First-principles data

According to r2SCAN+rVV10//rev-vdW-DF2, CH2C(O)O* → CH2* + CO2* on Ru(0001) (remark: the same calculation in rev-vdW-DF2 missed its lab check) has an E_TS − E_IS, with the adsorbed reactant as initial state of 1.24 eV.
At the rev-vdW-DF2 level, the reaction CH2CH(CH2)O* → CH2CHO* + CH2* on Mo(110) (remark: this method missed its lab check) shows an E_TS − E_IS, with the adsorbed reactant as initial state of 0.45 eV.